Simulation summary

CrCu$_4$In (space group F$\bar{4}$3m) was studied in PET-OMat-S (machine-learned potential), where its formation energy per atom equals 0.10 eV atom⁻¹.
Hf$_3$Ti$_3$Mo$_2$WCu$_3$ (space group Imm2) was studied in PET-MAD-S 1.6 (machine-learned potential), where its shear sound speed (polycrystalline) equals 2.294 km/s and its θ$_D$ from the mean sound velocity equals 303.0 K.
AlZr2Ti (space group P4/mmm) was studied in WC, where its mean atomic volume equals 19.3 Å3/atom.
NaGeP (space group P6$_3$mc) was studied in HSE06, where its mean atomic volume equals 21.7 Å3/atom.
Within r2SCAN, CaPbHf$_2$O$_6$ (space group Imm2) ((100) in-plane biaxial strain of +1%) is found to have an a-axis length of 5.741 Å, a b-axis length of 8.136 Å, a lattice parameter c of 5.806 Å, a calculated density of 8.575 g/cm3, a mean nearest-neighbor separation of 2.164 Å and a minimum first-shell distance around Pb of 2.546 Å.
NbAs (niobium arsenide) (space group I4$_1$md) ((110) in-plane biaxial strain of +1%) was studied in LDA, where its ΔE vs. the undeformed cell equals 4.198 meV atom⁻¹ and its average in-plane stress (tensile positive) equals 3.936 GPa.
Within SOGGA, TiTa2Ru5Al2 (space group P4/mmm) is found to have a density of states within about 0.2 eV of the Fermi energy of 0.352 states/eV per atom.
Within PBEsol, Ti$_2$Cu$_3$ (space group C2/m) is found to have a softest optical mode frequency at q = 0 (negative if unstable) of 132.6 cm⁻¹.
Ti$_6$Se$_5$O (space group P$\bar{6}$2m) was studied in BEEF-vdW, where its mean atomic volume equals 16.2 Å3/atom.
BSi$_2$As (space group I$\bar{4}$2d) ((001) in-plane biaxial strain of +1.5%) was studied in SOGGA (remark: without LO-TO splitting), where its ω$_{max}$(Γ) equals 734 cm⁻¹.
Within PBEsol, CrRu3 (space group Pm-3m) is found to have a formation energy per atom of 0.10 eV atom⁻¹.
NaCa$_2$SbO (space group P4/mmm) (same cell size and shape as NaCa$_2$AsO) was studied in B3PW91, where its computed minimum direct energy gap equals 1.584 eV.
TiCu2Pd (space group P4/mmm) was studied in r2SCAN (remark: doubtful: the cell and its end members may not have kept one structure), where its ΔE$_{mix}$ vs. Pm$\bar{3}$m TiPd$_3$ and Pm$\bar{3}$m TiCu$_3$ equals 6.449 meV atom⁻¹.
Within r2SCAN+D3(BJ), CuLa$_2$N$_2$ (space group I4/mmm) is found to have a mean atomic volume of 17.1 Å3/atom.
Sc$_4$SnN$_2$S (space group P$\bar{6}$m2) was studied in HSE06, where its mean atomic volume equals 15.5 Å3/atom.
Within rVV10, MoVTe$_4$ (space group P$\bar{6}$m2) is found to have a net spin moment of 0.16 Bohr magnetons per atom.
Within LDA, Cs$_3$AuBr$_2$ (space group I4/mmm) is found to have an orientationally averaged electronic relative permittivity ε$_r$,∞ of 2.965, a direction-averaged n(0) of 1.722 and a birefringence (n$_e$ − n$_o$) of -0.025.
Ba$_2$RhTaO$_6$ (space group Fm$\bar{3}$m) was studied in r2SCAN (remark: doubtful), where its direction-averaged hole mass m$_h$ (harmonic mean) equals 2.112 m_e.
YLuTi$_2$N$_2$O$_4$ (space group C2) was studied in PBEsol, where its direction-averaged hole mass m$_h$ (harmonic mean) equals 0.915 m_e and its maximum zone-centre vibrational frequency of the computational cell equals 868.9 cm⁻¹.
Within LDA, Ni$_3$In$_2$Sn (space group R32) (remark: doubtful: it includes the strain energy of another functional's geometry) is found to have a formation energy per atom of -0.16 eV atom⁻¹.
Within r2SCAN, KInSe (space group Cmcm) is found to have a softest optical mode frequency at q = 0 (negative if unstable) of 52.90 cm⁻¹.
Within HSE06, BaAuCd$_3$ (space group I4mm) is found to have a computed bandgap of 0.00 eV.
Sc2GaAlN4 (space group P4/mmm) was studied in PET-OMat-S+D3(BJ) (machine-learned potential), where its elastic stiffness c44 equals 157.7 GPa, its Voigt-Reuss-Hill Poisson ratio ν$_{VRH}$ equals 0.203, its longitudinal sound velocity v$_l$ (polycrystalline) equals 9.203 km/s, its shear sound speed (polycrystalline) equals 5.618 km/s and its θ$_D$ from the mean sound velocity equals 850.4 K.
ordered In$_{0.8}$Al$_{0.2}$P$_{0.2}$As$_{0.8}$ (space group R3m) (-1% axial strain in the [11$\bar{2}$0] direction) was studied in HSE06, where its mean atomic volume equals 26.6 Å3/atom.